Simulation summary

formula	case	method	remark	harmonic wavenumber [cm-1]
α-cristobalite SiO<sub>2</sub>(101) slab bearing 4.9 single silanols (≡Si-OH) per square nanometer of surface	band of the bend of SiH bonded to two N and O (the lower in wavenumber of 2 such; one mode per cell) at the reacting site after the step O-SiMe3* + SiH(NMe2)3 → O-SiH(NMe2)2* + SiMe3(NMe2) (earlier: SiMe3(NMe2) binds at O-H and loses NMe2 as HNMe2), 1.6 nm² cell	PBEsol	such values missed their lab check in r2SCAN+rVV10; the product may have lower forms	794